Simulation summary

Compound	Case	Method	Total spin population on the Ca atoms [electrons]	Total spin population on the Cl atoms [electrons]	Total spin population on the Ga atoms [electrons]	Total spin population on the O atoms [electrons]
monoclinic Ga2O3	calcium-chlorine pair (CaGa–ClO), charge state +1, S = 1/2, at the O site coordinated by 3 Ga (mean bond length 1.91 Å) and the Ga site coordinated by 6 O (mean bond length 2.00 Å), approximately C1 symmetry	PBEsol on HSE06 geometries	0.00	0.00	-0.01	1.01